Crystal & Symmetry & System & Method & Result \\
\hline
LiH3O2 & C2/m & -1.5% biaxial strain in the (001) plane & r2SCAN+D3(BJ) & energy relative to the unstrained cell 1.082 meV/atom; mean in-plane stress, positive in tension -0.972 GPa \\
tetragonal Bi3Hg4K & P4/mmm & (001) biaxial strain, ε = -4.5% & GGA-PBEsol & energy relative to the unstrained cell 14.80 meV/atom; mean in-plane stress, positive in tension -1.148 GPa \\
orthorhombic Cu2MgSiSe4 & Pmn21 & (010) biaxial strain, ε = +1.5% & GGA-PBEsol & energy relative to the unstrained cell 3.066 meV/atom; mean in-plane stress, positive in tension 1.569 GPa \\
rhombohedral MoBaF6 & R-3 & [11-20], [0001] shear strain component = +2.25% & PET-OMat-S (machine-learned potential) & energy relative to the unstrained cell 1.059 meV/atom; shear stress 0.655 GPa \\
trigonal SnHf4S3Se7 & P3m1 & +0.8% strain applied along the [1-100] axis & r2SCAN+D3(BJ) & energy relative to the unstrained cell 0.561 meV/atom; uniaxial stress, positive in tension 0.985 GPa \\
orthorhombic Cu3FeHf4 & Pmmm & (001) biaxial strain, ε = +2.4% & PET-OMat-S (machine-learned potential) & energy relative to the unstrained cell 11.20 meV/atom; mean in-plane stress, positive in tension 4.367 GPa \\
trigonal ordered In0.25Ga0.75TlSe2 & P3m1 & (0001) biaxial strain, ε = +1% & optPBE-vdW & energy relative to the unstrained cell 1.077 meV/atom; mean in-plane stress, positive in tension 0.605 GPa \\
monoclinic NbAlO4 & - & [100], [010] shear strain component = +1.5% & GGA-PBEsol & energy relative to the unstrained cell 0.493 meV/atom; shear stress 0.895 GPa \\